Computed values

Within r2SCAN+rVV10//rev-vdW-DF2, the surface reaction BHCl$_2$_ads → BCl$_2$_ads + H_ads on single-crystal Ni(111) (remark: the same calculation in rev-vdW-DF2 missed its lab check) is found to have an energy barrier for the surface reaction from the adsorbed initial state of 0.31 eV and an E$_a$,app (from the gas-phase reactant) of -1.61 eV.